DFT results

| Formula | Case | Theory | ΔEf [eV] |
|---|---|---|---|
| monoclinic TaLaO4 | neutral point defect Vac_O (site 1 of 4), pure-element reservoirs, 24-atom supercell | MACE-MPA-0+D3(BJ) (machine-learned potential) | 6.56 |